Computed values

| Crystal | Case | Theory | Remark | a_iso(¹⁷O) [MHz] | Anisotropic ¹⁷O hyperfine coupling constant b (A∥ = a + 2b) [MHz] |
|---|---|---|---|---|---|
| rutile (O2Ti) | Ga at the Ti position (Ga_Ti), charge 0, spin 1/2, about C1 symmetry, nucleus: O with 3 Ti at 1.93 to 2.02 Å, 2.75 Å from the atom with the most spin, mean of 2 alike | r2SCAN on HSE06 geometries | in a test radical the isotropic part was over 25% off the all-electron value | -7.48 | -6.15 |